First-principles data

formula & symmetry & case & theory & remark & change in the relaxed work of separation per Ir atom (its segregation energy from the crystal to the new surface, negative if it embrittles) [eV] & relative change in the relaxed work of separation (from the pure crystal's) [%] \\
\hline
cubic Cu & Fm$\bar{3}$m & (100) cleavage with Ir replacing Cu atoms at the fracture plane, 3.92 Ir atoms/nm² (1 per 4 primitive surface cells), charge-neutral supercell, cleaved between atomic layers 1.79 Å apart & PBEsol on rescaled r2SCAN geometries & the same calculation in r2SCAN missed its lab check & 0.64 & 11.1 \\